According to HSE06, Cd₃PbSe₄ (No. 221) has an E_f of -0.56 eV atom⁻¹.

According to PBEsol, ZrSnS₂Se₂ (No. 8) (-3% (010) biaxial strain) has a strain energy of 10.80 meV atom⁻¹ and a mean in-plane stress (negative in compression) of -2.272 GPa.

At the PBEsol level, Y₂CoNi₃Si₄ (No. 115) (+1% (100) biaxial strain) shows a V/N of 14.5 Å³/atom.

According to HSE06, Zr₂RhCo (No. 166) has a calculated E_g of 0.00 eV.

At the vdW-DF-cx level, Al₃B₅N₆As₂ (No. 25) shows a calculated E_g of 0.00 eV.

According to HSE06, VTaS4 (P2/c) has an E_f of -0.91 eV atom⁻¹.

According to AM05, Rb2MgH4 (I4/mmm) (on the lattice of Cs2MgH4) has a modulus of rigidity (Hill average) of 10.67 GPa, a Hill-averaged Young's modulus of 22.46 GPa, a stiffness matrix element C11 of 32.19 GPa, a stiffness matrix element C12 of 5.25 GPa and a stiffness matrix element C13 of 3.13 GPa.

At the MACE-MPA-0 (machine-learned potential) level, Sc₈FeCu₂ (No. 12) shows an E_f of -0.15 eV atom⁻¹.

According to HSE06, NaCuC₂ (No. 123) has a calculated E_g of 2.18 eV.

According to r²SCAN+SOC, Ta₂ZnC (No. 166) has an E_f of -0.45 eV atom⁻¹.

According to r2SCAN, InGa6As5Bi2 (Imm2) (+2.25% biaxial strain in the (001) plane) has a N(E) within ~0.4 eV of E_F of 0.057 states/eV per atom, a strain energy of 7.106 meV atom⁻¹ and a mean in-plane stress (negative in compression) of 1.967 GPa.

According to SevenNet-l3i5 (machine-learned potential), TiInCl₆ (No. 148) has a modulus of rigidity (Hill average) of 15.40 GPa, a Hill-averaged Young's modulus of 36.09 GPa, a ν (Hill average) of 0.172, a polycrystalline longitudinal sound velocity of 3.532 km s⁻¹, an aggregate shear-wave velocity V_S of 2.223 km s⁻¹ and a Debye temperature from elastic constants of 249.1 K.

At the r²SCAN+D4 level, C₂CuN₂Se₂ (No. 12) (P = 0.5 GPa) (remark: doubtful) shows a net spin moment of 0.09 μB per atom.

According to r²SCAN-L, Rh5Fe (P4/mmm) (remark: not the ground state; doubtful: it includes the strain energy of another functional's geometry) has an E_f of 0.02 eV atom⁻¹.

At the EAM (force field) level, Cu₂Al₅ (No. 139) (-1.5% (100) biaxial strain) shows a strain energy of 4.460 meV atom⁻¹ and a mean in-plane stress (negative in compression) of -3.289 GPa.

At the PBEsol level, Sc₃IrRhSn (No. 139) shows a N(E) within ~0.4 eV of E_F of 0.506 states/eV per atom.

At the HSE06+D3(BJ) level, C₁₄H₈Se₂ (No. 14) (same cell size and shape as C₁₄H₈S₂) shows a calculated minimum direct energy gap of 3.034 eV, a modulus of rigidity (Hill average) of 6.52 GPa, a Hill-averaged Young's modulus of 17.21 GPa and a ν (Hill average) of 0.319.

According to PBEsol, SrHg₂InBi (No. 12) (under biaxial strain of +2% in the (010) plane, other dimensions fixed) (remark: doubtful) has a N(E) within ~0.2 eV of E_F of 0.279 states/eV per atom.

According to HSE06, CsTaCl₆ (No. 216) (remark: doubtful) has a V/N of 37.4 Å³/atom.

According to HSE06, La₁₂CoAuIn₄ (No. 189) has a V/N of 31.9 Å³/atom.

According to PET-OMat-S (machine-learned potential), Zr₄CuZnGa₂ (No. 166) has a min. optical phonon freq. at Γ (imag. as negative) of 59.85 cm^-1.

According to GFN1-xTB (tight binding), AlB₆N₇ (No. 146) has a min. optical phonon freq. at Γ (imag. as negative) of 160.4 cm^-1.

According to r²SCAN+rVV10, TiBiO₃ (No. 221) has a N(E) within ~0.2 eV of E_F of 0.494 states/eV per atom.

According to r2SCAN, Ag₃CuSe₂ (No. 155) (-1.5% (112̄0) biaxial strain) has a strain energy of 2.631 meV atom⁻¹ and a mean in-plane stress (negative in compression) of -1.358 GPa.

At the r2SCAN level, MnBO₃ (No. 167) shows a V/N of 9.0 Å³/atom.

According to LDA, baddeleyite-type TiO2 (P21/c) (on the lattice of VO2) has a calculated minimum direct energy gap of 2.143 eV. Measurements on unstrained TiO2 (anatase, I41/amd) find a smallest direct gap of 3.5 eV.

According to PBEsol+SOC, Ba2CrNbO6 (Fm-3m) (remark: not the ground state) has a net spin moment of 0.30 μB per atom.

According to HSE06, TaIr₂Co (No. 40) has an E_f of -0.46 eV atom⁻¹.

At the PBEsol level, MgZnSiAl₂ (No. 107) (+3% [110] uniaxial strain, lateral dimensions fixed) (remark: doubtful) shows a refractive index at a wavelength of 193 nm of 0.293.

At the PBEsol level, La3Cu7Pd2 (R-3m) shows a calculated E_g of 0.00 eV.

At the LDA level, Ba2AlNbO6 (Fm-3m) (remark: doubtful: it includes the strain energy of another functional's geometry) shows an E_f of -3.35 eV atom⁻¹.

At the PBEsol level, Mo2Pd2GeSi (Pmc21) shows a Debye temperature from elastic constants of 378.4 K.